{"compound": "Be1 K4 P2", "space_group": "R3̄m", "method": "r²SCAN", "bulk modulus [GPa]": 19}
{"compound": "Al2 Co1 Os1", "space_group": "Fm3̄m", "method": "r²SCAN", "shear modulus [GPa]": 127, "Young's modulus [GPa]": 313}
{"compound": "TiCoGa5", "space_group": "P4/mmm", "system": "interstitial H", "method": "BEEF-vdW", "binding energy of one added H atom [eV]": -1.01, "volume that one added H atom takes up [Å³]": 3.6, "change of the cell's net moment with one H atom added [μB]": 0.00}
{"compound": "tetragonal Pt₃Al", "space_group": "P4/mbm", "method": "r²SCAN", "density [g/cm³]": 17.23, "energy above competing phases [meV/atom]": -37, "cohesive energy [eV/atom]": 5.89, "states at Fermi level [per eV per atom]": 0.51, "observed": "Pt3Al (phase not stated): density = 17.453 g/cm³ (X-ray)"}